Crystal & Symmetry & Case & Theory & Remark & Energy relative to the R3 order with 25% unlike pairs [meV/atom] \\
\hline
Mg$_2$GeSiO$_6$ & R3, No. 146 & R3 order with 12% unlike pairs & DFT (PBEsol) & doubtful: it includes the strain energy of another functional's geometry & 124.0 \\
InGaAl2O6 & R3 & R3 order with 75% unlike pairs & DFT (PBEsol) & - & 15.43 \\
In2GaAlS6 & R3 & R3 order with 88% unlike pairs & PBE+D2 & doubtful: it includes the strain energy of another functional's geometry & 18.99 \\